Computed values

Crystal, Symmetry, System, Functional, Remark, Thermopower at 900 K for a doping level of 1e+18 cm⁻³ [μV K⁻¹], Thermopower at 900 K for a doping level of 1e+19 cm⁻³ [μV K⁻¹], Thermopower at 900 K for a doping level of 1e+20 cm⁻³ [μV K⁻¹], Thermopower at 900 K for a doping level of 1e+21 cm⁻³ [μV K⁻¹]
RbCu2TaTe4, "Ama2, no. 40", electron carriers, r2SCAN + SOC, "The undoped crystal's own electrons and holes change the coefficient by 10 μV/K or more up to 10¹⁸ per cm³ at 900 K, and the second set's often at heavier doping and lower temperature too. Those values hang on the gap, and on giving electrons and holes the same relaxation time. r2SCAN usually makes a gap too narrow. HSE06 gives these bands a gap of 1.70 eV", -693, -569, -371, -171
Ba2SrWO6, "C2/m, no. 12", valence-band holes, HSE06 + SOC, -, 847, 649, 451, 257